Simulation summary

We ran RPBE//r2SCAN+rVV10 on the etch reaction MnCl2(s) + 2 pyridine(g) → MnCl2(py)2(g) (py = pyridine) of bulk MnCl2 (R-3m) (remark: only r2SCAN+rVV10 has a lab check's verdict) and found that its net reaction energy per atom removed is -0.61 eV.

We ran RPBE//rev-vdW-DF2 on the reaction Ir(MeCp)(chd)* → Ir(chd)* + (MeCp)* on Ir(111) precovered with 1.2 (MeCp) per nm² (1.61 nm² cell, chd: 1,3-cyclohexadiene) (remark: the path may rise further; only an estimate, as no saddle converged; the reactant is unbound in this method, so this means little) and found that its E_TS − E_IS, with the adsorbed reactant as initial state is 2.20 eV.

We ran r2SCAN + T-matrix and Boltzmann transport on Co on Ge's site in zinc-blende GeSi (F-43m) (ordered model, charge -1, no free-carrier scattering, 1e20 defects/cm³) (remark: this method missed its lab check on dopants that give free carriers; rough, as its electronic state depends on the k-points; the real, disordered material conducts heat much less well; rough, as its distortion may be an artifact of one k-point) and found that its relative reduction in κ_ph (300 K) is 73 % and its Δ(1/κ) at 300 K is 22 m K/kW.

We ran DFT-PBEsol on the chromium interstitial in o-HfO2 (#29) (in the lowest form on its migration path) (remark: not checked against measurements) and found that its relaxation volume for q = +3, E_F at the VBM is 16.8 Å³ and its relaxation volume in charge state +3 with the Fermi level at the conduction band minimum is 22.3 Å³.

When SiI4 adsorbed on the Co/Si-terminated CoSi(100) surface is calculated with detailed balance with unit sticking on rev-vdW-DF2 (remark: this method missed its lab check on binding energies; an adsorbate has partly split), the log10 k_des (s⁻¹) at 200 °C is -19.6, the log10 k_des (s⁻¹) at 300 °C is -13.3 and the log10 k_des (s⁻¹) at 400 °C is -9.0.

When Sb on As's site in zinc-blende AlAs (F-43m) (neutral) is calculated with r2SCAN + T-matrix (remark: not checked against measurements), the frequency of resonant phonon scattering is 2.3 THz.

When gaseous InCl3(PH3)⁻ (doublet, in loosely held pieces, anion of: trichloro(phosphine)indium) is calculated with ωB97X-D3(BJ), the Hirshfeld atomic charge of In is 0.26 e, the min. signed Hirshfeld charge on one Cl atom is -0.41 e, the highest Hirshfeld charge on any Cl atom is -0.38 e, the Hirshfeld spin population on the In atom is 0.68, the lowest Hirshfeld atomic spin density among the Cl atoms is 0.10 and the maximum Hirshfeld spin population on a single Cl atom is 0.11.

We ran ωB97X-D3(BJ) on gaseous BeI2⁻ (doublet, anion of: beryllium diiodide) and found that its Hirshfeld atomic charge of Be is -0.14 e, its Hirshfeld charge per I atom is -0.43 e, its Hirshfeld spin population on the Be atom is 0.78 and its Hirshfeld spin on each I is 0.11.

When an O atom (bonded to 1 In, 1 Ga and 1 Zn; 3.09 Å from the defect) at an O vacancy holding one H (charge -1; as H on metal; the missing O was bonded to 3 Ga; nearest metals Ga at 1.4 Å, Zn at 2.0 Å, Ga at 2.3 Å, Zn at 3.0 Å and Ga at 3.2 Å) in amorphous multicomponent oxide with In, Ga and Zn cations in a mole ratio of 1:2:1 is calculated with DFT (r2SCAN) (remark: such values missed their lab check; a learned potential made the glass; metals trap two of the electrons, and in HSE06 such forms are almost never as stable as charge +1), the nuclear quadrupole coupling constant C_Q of ¹⁷O is 4.47 MHz and the EFG asymmetry parameter η is 0.71.

We ran r2SCAN+SOC + Boltzmann transport with a constant mean free path on Ca3Ga5 (#63) (r2SCAN structure, axes a < b < c) (remark: the same calculation in r2SCAN missed its lab check; so anisotropic that a polycrystal's value can lie far from the mean) and found that its apparent carrier density 1/(e·abs(⟨R_H⟩)) at 295 K is 1.28 ×10²² cm⁻³ and its μ_H/λ at 295 K (mean free path λ in nm) is 1.50 cm²/Vs.

When t-phase (P42/nmc) ZrO2 with Ce dopants on 12.5% of cation sites filling adjacent cation planes in turn, planes normal to c in the polar phase (stress-free, Zr28Ce4O64 cell) is calculated with DFT-PBEsol (remark: the same calculation in r2SCAN+rVV10 missed its lab check), the energy above the polar orthorhombic phase (Pca2_1) is -1.4 meV per formula unit.

We ran transition-state theory on r2SCAN+rVV10 on the reaction MoCl5 → MoCl4* + Cl* at a full inhibitor layer of p-toluidine (bound by toluidine → C7H8N* + ½ H2; 2.0 per nm²) on clean W(110) (1.48 nm² cell, gas at 10 Pa) (remark: not checked against measurements; each molecule is taken to wait as the bound ion; the adsorbed precursor is ionized, so this holds only at about one per cell; the inhibitors move aside, over an unknown barrier; the product can fall back, so it assumes a further step that takes 1 s; with estimated vibrations) and found that its log10 of net reaction events per site per second at 250 °C, disregarding competing reactions is -18.6, its log10 of net reaction events per site per second at 400 °C, disregarding competing reactions is -14.6 and its log10 of net reaction events per site per second at 550 °C, disregarding competing reactions is -12.1.

We ran LAK on r2SCAN geometries on an In atom (bonded to 5 O; 3.75 Å from the defect) at an O vacancy holding one H (charge +1; as H on metal; the missing O was bonded to 2 In and 1 Ga; nearest metals Ga at 1.8 Å, In at 2.6 Å, In at 2.6 Å, Ga at 2.9 Å and In at 3.6 Å) in amorphous In-Ga mixed oxide with a molar In-to-Ga ratio of 3:1 (remark: such values missed their lab check, which had only other elements; a learned potential made the glass; the sign means little, as η is near 1) and found that its ¹¹⁵In C_Q is 325 MHz.

When non-crystalline Al4Ca (melt-quenched) is calculated with LDA on PBEsol geometries (remark: a learned potential made the glass), the electronic density of states at the Fermi energy is 0.44 states/(eV atom) and the energy above the I4/mmm crystal is 0.094 eV/atom.

When aluminum substituting for hafnium in ordered Hf0.5Zr0.5O2 (#7) (polar orthorhombic phase, Hf and Zr in alternate (001) planes, charge +1, spin 1, about C1 symmetry, nucleus: O with 2 Zr at 2.04 to 2.16 Å and 1 Hf at 2.05 Å, 2.72 Å from the atom with the most spin) is calculated with r2SCAN on HSE06 geometries (remark: a lower, rearranged state exists; in a test radical the isotropic part was over 25% off the all-electron value), the ¹⁷O isotropic hyperfine coupling constant is -7.48 MHz and the ¹⁷O dipolar hyperfine coupling T (A∥ = a_iso + 2T) is -4.61 MHz.

We ran CCSD(T)//ωB97X-D3(BJ) on gaseous GaMe2(iPr) (name: isopropyldimethylgallium) (remark: not checked against measurements; the ion is at best metastable) and found that its adiabatic electron affinity is 0.02 eV and its vertical photodetachment energy of the anion is 0.75 eV.

When the reaction H* + H* → H2(g) (recombinative desorption) at the two atoms of one dimer (Si-H and Si-H) on H-terminated Si(001)-(2×1) with one Sn atom in the nearest equivalent surface site not bonded to the reaction site (2.36 nm² cell) is calculated with transition-state theory on rev-vdW-DF2//r2SCAN+rVV10 (remark: r2SCAN+rVV10 missed its lab check on barriers), the log10 of the rate constant in s⁻¹ at 400 °C is -4.9, the log10 of the rate constant in s⁻¹ at 600 °C is -0.7, the log10 of the rate constant in s⁻¹ at 800 °C is 2.0 and the log10 of the rate constant in s⁻¹ at 1000 °C is 3.8.

When the dissociation of adsorbed MoCl into adsorbed Mo and Cl on Mo(321) with 16.2 preadsorbed Si atoms per nm² (1.11 nm² cell) is calculated with harmonic transition-state theory on rev-vdW-DF2 (remark: this method missed its lab check on clean surfaces' barriers; the surface itself rearranges; the layer rearranges into a higher form than its reference, and a lower one may exist), the log10 of the reverse rate constant in s⁻¹ at 300 °C, per site at unit coverages is 8.6.

When the aqueous cleavage of the Ge-Ge bond of GeH2(GeH3)-GeH3 (a cluster model of germanium) by two HF (3 further explicit waters, etchant at 1 mol/L, its parts already together, direct path with no adduct) is calculated with r2SCAN-D4/SMD//B3LYP-D4 (remark: this method missed its lab check), the free energy of the pre-reaction complex with respect to the isolated reactants at 25 °C is 30.8 kJ/mol, the Gibbs free energy of the transition state (Ge–F formation, Ge–Ge cleavage and 5 H transfers) relative to the separated reactants at 25 °C is 158.9 kJ/mol and the ΔG of the product complex vs. separated reactants (25 °C) is 43.5 kJ/mol.

We ran DFT (r2SCAN) on a free-standing 1.71 nm thick (0001) film of Ru (P63/mmc) (8 atomic layers, with 7.9 F atoms/nm² adsorbed in an ordered layer on the top face) and found that its DOS at E_F per conductor atom is 0.897 states/(eV atom).

We ran ωB97M-V//ωB97X-D3(BJ) on the gas-phase dissociation Ta(NtBu)Cl → Ta(NtBu) + Cl (remark: not checked against measurements; spin-contaminated) and found that its D_0 is 4.53 eV.

When an O atom (bonded to 3 In and 1 Zn; 3.36 Å from the defect) at an O vacancy (charge +2; the missing O was bonded to 3 In and 1 Zn; nearest metals Zn at 1.9 Å, In at 2.1 Å, In at 2.4 Å, In at 2.9 Å and In at 3.3 Å) in amorphous In-Zn oxide (In:Zn = 2:1) is calculated with HSE06 on r2SCAN geometries (remark: such values missed their lab check; a learned potential made the glass; includes a lasting rearrangement of the glass), the nuclear quadrupole coupling constant C_Q of ¹⁷O is 2.52 MHz.

We ran hybrid DFT (HSE06) on nitrogen substituting for oxygen neighboring the hydrogen interstitial in B4 OZn (charge +1, spin 1/2, about Cs symmetry, nucleus: Zn with 3 O at 1.96 to 1.98 Å and 1 N at 1.98 Å, 1.98 Å from the atom with the most spin, mean of 2 alike) and found that its ⁶⁷Zn electric quadrupole coupling e²qQ/h is 4.92 MHz, its EFG asymmetry parameter η is 0.65, its integrated spin magnetization in the atom's Voronoi volume is 0.010 electrons, its spin-up minus spin-down s occupation in the atom's PAW sphere is -0.005 electrons, its p contribution to the site's PAW-sphere spin magnetisation is -0.005 electrons and its d contribution to the site's PAW-sphere spin magnetisation is 0.019 electrons.

When wurtzite Al0.67Sc0.33N doped with 16.7% Y on the cation sites ((0001) film at 0% biaxial strain, one quasi-random Al24Sc16Y8N48 cell, single domain) is calculated with DFT (LDA) (remark: not checked against measurements), the piezoelectric constant e33 is 3.38 C/m2, the piezoelectric constant e31 is -0.91 C/m2, the piezoelectric constant e15 is -0.24 C/m2 and the clamped-film piezoelectric coefficient e31,f is -3.97 C/m2.

We ran PBEsol (partly with r2SCAN force constants) + T-matrix and Boltzmann transport on beryllium substituting for aluminum in zinc-blende AlSb (charge -1, no free-carrier scattering, 1e20 defects/cm³) (remark: the same calculation in r2SCAN missed its lab check on dopants that give free carriers) and found that its lattice thermal conductivity at 300 K with defect scattering from the mass difference only is 39.4 W/(m·K).

When the gas-phase reaction MoO2Br2 + Si(OH)(NH2)3 → MoO(OSi(NH2)3)(OH)Br2 (second reactant: a molecular model of a silanol on nitride; surface modeled: silicon nitride) is calculated with ωB97X-D3(BJ) (remark: the new group bends back onto the metal, which a surface may not allow), the charge on the molybdenum centre in the product by Hirshfeld partitioning is 0.87 e.

When atomic fluorine on the bare Re(0001) surface (coverage 0.95 per nm²) is calculated with r2SCAN+rVV10, the d_min(F_ads-Re_surf) is 2.21 Å.

When the aqueous reaction HF + H8O7Si5 (SMILES O[Si]12O[SiH2]O[SiH](O[SiH2]O1)O[SiH2]O2) → H9FO7Si5 (SMILES O[SiH2]O[SiH]1O[SiH2]O[Si](O)(F)O[SiH2]O1) (undissociated molecules at 1 mol/L in pure water, no explicit solvent) is calculated with DLPNO-CCSD(T)/CBS//B3LYP-D4 plus ωB97M-V/SMD solvation (remark: checked against only a few measurements; the continuum hydrates HF too weakly), the Gibbs free energy change for the reaction at 25 °C is -11.2 kJ/mol.

We ran TASK on r2SCAN geometries on β-Ga2O3:W (C2/m) with [W] = 1.6×10²¹ cm⁻³ (4.17% of the Ga sites) (periodic array of neutral dopants, site beside 6 O, at the undoped r2SCAN lattice, site symmetry m, no spin-orbit coupling) (remark: the same calculation in HSE06 missed its lab check; other states lie between the host-like edges) and found that its theoretical bandgap shift upon doping, measured between the host-like band edges is 0.144 eV.

We ran ωB97M-V//ωB97X-D3(BJ) on the oxidative addition reaction Ru(CO)4 + SiH2Cl2 → Ru(SiH2Cl)Cl(CO)4 in the gas phase (remark: this method missed its lab check on activation energies) and found that its enthalpy of activation at 298 K (singlet pathway, from separated reactants) is -10.9 kJ/mol.

When the carbon interstitial in diamond cubic Si (#227) (charge +1, 1 unpaired electron, no free-carrier scattering) is calculated with HSE06 (partly with r2SCAN force constants) + T-matrix and Boltzmann transport (remark: the same calculation in r2SCAN missed its lab check on dopants that give free carriers; leaves out scattering by the defect's spin or reorientation; from a small supercell, whose images affect the defect strongly), the 300 K lattice thermal conductivity at a defect density of 1E17 cm-3 is 173 W/(m·K), the phonon heat conductivity for 1 × 10¹⁸ defects per cubic centimetre at 300 K is 169 W/(m·K), the lattice thermal conductivity at 300 K for a defect concentration of 1 × 10¹⁹ cm⁻³ is 142 W/(m·K) and the lattice thermal conductivity at 300 K for a defect concentration of 1 × 10²⁰ cm⁻³ is 80.4 W/(m·K).

We ran transition-state theory on rev-vdW-DF2//r2SCAN+rVV10 on the reaction Ru(C5H5)* + H2 → RuH* + CpH on TiN(111), with a full layer of O in the places of the next N, and H on one O in three, carrying the product of O-H* + RuCp2 → O-Ru(C5H5)* + CpH (0.93 nm² cell, gas at 10 Pa) (remark: not checked against measurements; a higher saddle may lie on the way; an unconfirmed saddle; its electronic state is in doubt; the saddle covers only an earlier part of the step; with estimated vibrations) and found that its E_a(from adsorbed state, 250 °C) in the Arrhenius rate law is 2.00 eV, its log10 of the rate constant from the adsorbed state in s⁻¹ at 250 °C is -7.6 and its log10 of the fraction of impinging molecules that react at 250 °C is -27.2.